When Be1 O2 Rb2 (space group #12) is calculated with r²SCAN, the density of states effective mass for electrons is 0.46 m_e, the effective density of states in the conduction band at 300 K is 7.9e+18 cm^-3, the E_CB2 − E_CB1 is 2.65 eV, the hole effective mass mh* is 8.9 m_e, the effective hole mass for density of states calculations is 10 m_e and the NV (300 K) is 8.4e+20 cm^-3.
When Co1 K1 O2 (space group #129) is calculated with r2SCAN+U, the average electron effective mass is 4.30 m_e.